Calculations on LiTaO3(11−20) (lithium niobate structure) with a Ni(111) overlayer with r2SCAN+rVV10 with HSE06 band edges yield an electron injection barrier of 1.48 eV.
Calculations on the Sm/CdZnTe2(001) contact with r2SCAN with HSE06 band edges (remark: this method failed a lab check: a barrier's change between two contacts on one III–V crystal; this method failed a lab check: a barrier's change between two nitrides or other such compounds on Si or Ge; 4f levels left out) yield an electron injection barrier of 0.18 eV.